DFT results

formula, system, method, remark, mean static relative permittivity, static εr normal to the layers, εa(0), b-axis static dielectric constant, c-axis static dielectric constant
(001)-oriented SrTiO3/LaAlO3 perovskite superlattice, "1 and 1 cation planes in turn, stress-free, space group P4bm, pseudocubic axes a ≤ b, single domain at 0 K and fixed strain", PBEsol, the same calculation in r2SCAN+rVV10 missed its lab check; omits the quantum motion that keeps real SrTiO3 non-polar, 63.6, 28.2, 81.3, 81.3, 28.2